Computed values

C4H8CdCl2N8 (P21/c); r2SCAN+rVV10 shifted to the HSE06 gap; absorption threshold for vertical transitions at α = 1 μm⁻¹ 5.63 eV; computed optical absorption onset relative to E_g 0.37 eV; absorption threshold for vertical transitions at α = 10 μm⁻¹ 5.79 eV; α_dir(589 nm) 0.00 per μm; ideal PCE at 0.5 μm absorber thickness (direct transitions only) 0.0 %
tetragonal Ag₅Y₄Ca (P4/mmm); r2SCAN; (ρλ)_max (worst transport axis) 19.5 ×10⁻¹⁶ Ω m²
FrAm(PO4)2 (C2/m); r2SCAN; volume per atom 18.1 A^3/atom
rhombohedral Ni₃V₂Si (R-3m); r2SCAN; volume per atom 11.8 A^3/atom
trigonal Lu₂HoN₃ (P-3m1); r2SCAN; E(VB) − E(VB−1) 0.00 eV
PtCuAuIn (I-4m2); r2SCAN; interband imaginary permittivity ε″ at 0.5 eV 43; interband imaginary permittivity ε″ at 0.75 eV 26; interband imaginary permittivity ε″ at 1 eV 17; interband imaginary permittivity ε″ at 1.25 eV 13; interband imaginary permittivity ε″ at 1.5 eV 11; interband imaginary permittivity ε″ at 2 eV 10
hexagonal Sr₃Ba₃As₄P₂ (P-62m); r2SCAN+rVV10; elastic constant C11 68.3 GPa; elastic constant C12 29.8 GPa; elastic constant C13 28.0 GPa; elastic constant C33 72.9 GPa; elastic constant C44 28.1 GPa
orthorhombic Bi₂₄O₄₁As₂ (P222); r2SCAN; shortest As–O distance 1.70 Å; shortest Bi–O distance 2.08 Å
monoclinic ZrFe₂I₈ (C2/m); r2SCAN+U+rVV10; mean atoms-in-molecules (AIM) basin volume for Fe 15.1 Å³; mean atoms-in-molecules (AIM) basin volume for Zr 14.3 Å³; mean atoms-in-molecules (AIM) basin volume for I 48.0 Å³
triclinic Pt₂Rh₅Ru₂ (P-1); r2SCAN; hyperbolic bandwidth 0.00 eV; mean ε2 over 800–2500 nm (interband only, no Drude term) 110
orthorhombic BiSr₂BaNa₃Sb₂ (Amm2); r2SCAN+rVV10; electron occupation of the 5s subshell per antimony atom 1.8; antimony 5s band centre (filled states only, valence band top at zero) -8.02 eV; electron occupation of the 5p subshell per antimony atom 4.9; antimony 5p band centre (filled states only, valence band top at zero) -1.15 eV
monoclinic MoK₂Br₄Cl₂ (C2/m); r2SCAN+U+rVV10; net magnetization 0.00 μB/atom
triclinic NbBiF₁₀ (P-1); r2SCAN+rVV10; K_0 16 GPa
trigonal SnMnMgF₆ (P312); r2SCAN+U; effective valence band density of states (300 K) 6.9e+19 per cm³; separation of the two highest valence bands in the VBM spin channel 0.54 eV; absolute VBM↑–VBM↓ separation 0.75 eV
orthorhombic CuRu₅Sc₆ (Immm); r2SCAN; (ρλ)_max (worst transport axis) 11.3 ×10⁻¹⁶ Ω m²
rhombohedral TbTlTe₂ (R-3m); r2SCAN+rVV10 (remark: 4f levels left out); pressure derivative of the band gap -153 meV/GPa; computed bandgap volume deformation potential α_V 5.54 eV; computed rate of change of the minimum vertical gap with the natural logarithm of volume 3.79 eV; bulk modulus B 36.2 GPa